First-principles data

1. wurtz-stannite HgCu₂SiS₄, Te at the S position (site 3 of 3), 1 in 16: BEEF-vdW (remark: doubtful: it includes the strain energy of another functional's geometry) substitution energy E_sub 0.99 eV
2. monoclinic AlGa₃N₃As in Pm: HSE06 (remark: doubtful: it includes the strain energy of another functional's geometry) enthalpy of formation -0.45 eV atom⁻¹
3. monoclinic Al₄Mo in Cm, Sn at the Al position (site 6 of 7), 1 in 24: MACE-MPA-0 (machine-learned potential) substitution energy E_sub 0.99 eV
4. BaMnFeP2 in I-4m2, (100) surface, 3.8 Å film: r2SCAN+rVV10 net magnetic moment μ 1.31 μB per atom